Simulation summary

Formula  System  Theory  Remark  Segregation energy relative to a substitutional site in bulk Cu (negative = favorable segregation) [eV]
Zn at the Σ5 (210)[001] symmetric tilt grain boundary in fcc Cu  substituting on the most compressed Cu site, one solute atom per 0.86 nm²  r2SCAN  this method missed its lab check  0.02